Calculated properties

With vdW-DF2, we obtain for CdHg2ZnTe4 [R3m] a lowest optical phonon at the zone centre (negative if imaginary) of 14.42 cm⁻¹.
Calculations on Cu2Al2SeTe3 [C2] with SevenNet-0 (machine-learned potential) yield a lowest optical phonon at the zone centre (negative if imaginary) of 52.58 cm⁻¹.